DFT results

- reaction Ru(CH3NC(CH3)NCH2)* → Ru* + CH3NC(CH3)NCH2* on Ru/Si-terminated CsCl-type RuSi(110): rev-vdW-DF2 (remark: the saddle is mainly another motion than the bond's breaking) Ru-C distance in the transition state (breaking bond) 3.68 Å, magnitude of the transition state's imaginary frequency (rigid slab) 235 cm-1, net Bader charge on the adsorbate in the transition state -0.98 e, zero-point correction to the forward barrier -0.06 eV
- reaction Ru(tmm)(CO)3* → Ru(tmm)(CO)2* + CO* on Ru(0001) precovered with 1.9 tmm per nm², 1.59 nm² cell, tmm: trimethylenemethane: rev-vdW-DF2 Ru-C distance in the transition state (breaking bond) 2.86 Å, magnitude of the transition state's imaginary frequency (rigid slab) 81 cm-1, net Bader charge on the adsorbate in the transition state -1.12 e, zero-point correction to the forward barrier 0.00 eV
- the reaction RuCl(CO)3* → RuCl(CO)2* + CO* on Al-terminated RuAl(100): rev-vdW-DF2 (remark: the saddle has no imaginary mode on a rigid slab) Ru-C distance in the transition state (breaking bond) 3.02 Å, net Bader charge on the adsorbate in the transition state -3.27 e, zero-point correction to the forward barrier -0.01 eV